First-principles data

vdW-DF2 gives the (0001) surface of MoPt3Ni3 (P63/m) (8.6 Å film) a work function of 5.6 eV.

TM predicts that a (11-20)-oriented slab of palladium monotelluride (PdTe) (ca. 10 Å thick) has a work function of 4.6 eV.

PBEsol predicts that monoclinic Ti4HfC2N3(001) surface (C2/m) (19.3 Å thick film) has a work function of 3.8 eV.

PBEsol gives rhombohedral Co2Ir2Ru(0001) surface (R-3m) (10.5 Å thick film) a work function of 5.5 eV.

r²SCAN predicts that rhombohedral Cu3AgCo3(11-20) surface (R3m) (5.1 Å thick film) has a work function of 4.4 eV.

SOGGA predicts that tetragonal Au4Ti(101) surface (I4/m) (10.1 Å thick film) has a work function of 5.1 eV.

LDA gives rhombohedral InScO(10-11) surface (R-3m) (11.8 Å thick film) a work function of 3.7 eV.

PBEsol predicts that hexagonal LaMg3(0001) surface (P6_3/mmc) (10.5 Å thick film) has a work function of 3.3 eV.

HSE06 gives the (10-10) surface of BaRuV2O8 (P-3m1) (14.3 Å film) a work function of 4.6 eV.

BLYP gives rhombohedral Au2MgCa(11-20) surface (R-3m) (7.0 Å thick film) a work function of 2.3 eV.

PBEsol gives the (110) surface of Nb4Mo3Cr (P4/mmm) (6.7 Å film) a work function of 4.7 eV.

r²SCAN gives tetragonal Al2Ag2La(100) surface (I4/mmm) (9.0 Å thick film) a work function of 3.8 eV.

PBEsol predicts that cubic GaCu2Ti(110) surface (Fm-3m) (6.3 Å thick film) has a work function of 4.6 eV.

r2SCAN+D3(BJ)-ATM gives the (10-10) surface of TiCu2 (P6/mmm) (3.6 Å film) a work function of 4.8 eV.

vdW-DF-C09 gives hexagonal BiSnCs(10-10) surface (P6_3mc) (7.9 Å thick film) a work function of 3.1 eV.

HSEsol predicts that hexagonal Hg2U(11-20) surface (P6/mmm) (10.1 Å thick film) has a work function of 4.2 eV.

HSE06 predicts that a (0001) film of Co (about 10 Å thick) (remark: doubtful) has a work function of 4.7 eV.

HSE06 predicts that tetragonal Sr4Sb2N(100) surface (I4/mmm) (7.5 Å thick film) has a work function of 3.2 eV.

HSE06 predicts that monoclinic CrMo8W2(100) surface (C2/m) (22.9 Å thick film) has a work function of 4.2 eV.

PBEsol predicts that hexagonal BiInSc4N2(11-20) surface (P-6m2) (8.2 Å thick film) has a work function of 3.4 eV.

r²SCAN predicts that half-Heusler RuHfSb(110) surface (13.2 Å thick film) has a work function of 4.0 eV.

HSE06 predicts that tetragonal Cu3Ag2(100) surface (P4/mmm) (4.2 Å thick film) has a work function of 4.2 eV.

r²SCAN predicts that hexagonal CuMgCa(10-10) surface (P-62m) (13.0 Å thick film) has a work function of 2.9 eV.

HSE06 gives monoclinic Sn4AuSb(001) surface (C2/c) (5.9 Å thick film) a work function of 4.3 eV.